At the PBEsol level, ZrTaC2(110) (P4/mmm) (4.6 Å film) (remark: doubtful: it includes the strain energy of another functional's geometry) shows a surface energy of 2.01 J/m².
At the PET-OMat-S (machine-learned potential) level, CuInSSe (Cc) shows a shear modulus (Hill average) of 22.77 GPa and a Young's modulus (Hill average) of 60.45 GPa.
At the LDA level, a Si_Al center (site 1 of 3) in ordered In0.5Al1.5O3 (R3) (1 in 12) (remark: doubtful: it includes the strain energy of another functional's geometry) shows a substitution energy of 3.14 eV.
According to r²SCAN+D3(BJ), In4Al2Se3S3 (Cm) has a hole mass (harmonic mean over directions) of 1.029 m_e.
According to HSE06, Ga2AlBAs4(11-20) (P3m1) (9.6 Å film) has a calculated band gap of 1.54 eV.
At the r²SCAN+D3(BJ) level, a 2D sheet of Bi3SbTe6 (Cm) (2 layers) shows an electron effective mass of 0.11 electron masses.
According to r²SCAN+rVV10, rock salt lead monoselenide(110) (8.8 Å film) (remark: doubtful: it includes the strain energy of another functional's geometry) has a surface energy of 0.47 J/m².
According to PET-OMat-S (machine-learned potential), a Pb_Li center in LiH (lithium hydride) (R-3m) (under -2.4% of biaxial strain in the (111) plane, 1 in 16) has a substitution energy of 4.60 eV.
According to MACE-MPA-0 (machine-learned potential), ordered ZrPtSi0.5Ge1.5 (Pmm2) has a bulk modulus of 130 GPa.
According to PBEsol, a Ti_i⁰ center in ordered Zr0.25Ti0.75O2 (P2) (24-atom cell, from the pure elements) (remark: doubtful) has a formation energy of -0.06 eV.
According to PBE, MgCdZn2O4 (P2/m) has an electron effective mass of 0.19 electron masses.
According to PBEsol, Pb3S2Se (P-3m1) has an elastic constant C44 of 50.29 GPa, a Poisson's ratio (Hill average) of 0.266, a longitudinal speed of sound in a polycrystal of 3.550 km/s, a transverse speed of sound in a polycrystal of 2.003 km/s and an elastic Debye temperature of 222.7 K.
At the r2SCAN level, alpha-aluminum(III) oxide(0001) (R-3c) (4.3 Å film) (remark: doubtful: it includes the strain energy of another functional's geometry) shows a surface energy of 2.00 J/m². As measured, Al2O3 (R-3c) has a mean surface energy of 1 J/m² (from equilibrium with liquid nickel, sessile drop).
According to SevenNet-l3i5 (machine-learned potential), HfSiC2 (R3m) has a lowest optical phonon at the zone centre (negative if imaginary) of 141.0 cm⁻¹.
According to optB86b-vdW, the (101) surface of tetragonal Fe2B (I4/mcm) (6.4 Å film) has a magnetic moment of 1.34 μB per atom.
At the PBE+D3(BJ) level, BiSb3Te6 (Pm) shows a density of 6.833 g/cm³, a mean distance to the nearest neighbour of 3.023 Å, a lattice constant a of 7.446 Å, a lattice constant b of 4.286 Å, a lattice constant c of 10.47 Å and a β of the conventional cell of 103.1 °.